compound  symmetry  case  method  N(E) within ~0.4 eV of E_F [states/eV per atom]
PtRuNi2Si2Ge2  P1, no. 1  2/2 superlattice  revPBE  0.379
Rh2SiGe  Pmc21, no. 26  1/1 superlattice  RPBE  0.381
Mg3Sb2As2P2  P-42m  2 + 2 superlattice  vdW-DF-cx  0.267
TiVGe2Si2  F222, no. 22  1/1 superlattice  DFT-PBEsol  0.407